DFT results

YAlO3 in C2/m | PBE | electron effective mass 2.80 electron masses
Ba2HfPbO6 in P4/mmm, uniaxially strained by +2.4% along [001] | r2SCAN | electron effective mass 0.19 electron masses
SnHfO3 in R-3, (0001) in-plane biaxial strain of -4.5% | rev-vdW-DF2 | electron effective mass 0.98 electron masses
Sr2HfZrO6 in Fm-3m | revTPSS | electron effective mass 0.48 electron masses
orthorhombic tridymite (SiO2) in C2221 | PBE+D4 | electron effective mass 3.56 electron masses; vs experimental value: SiO2 (amorphous): electron mass = 0.5 m_e (film, tunnelling effective mass, thermally grown thin oxide, Fowler-Nordheim tunnelling)
In2ClBr in P4/mmm | PBEsol (remark: doubtful) | electron effective mass 0.17 electron masses
Zn4TeSe3 in P-43m | PBE | electron effective mass 0.09 electron masses
rutile TiO2 in P42/mnm, +3% shear deformation between [001] and [100] | r2SCAN (remark: doubtful) | electron effective mass 0.87 electron masses; vs experimental value: unstrained TiO2 (anatase, I41/amd): electron mass = 1 m_e (approximate)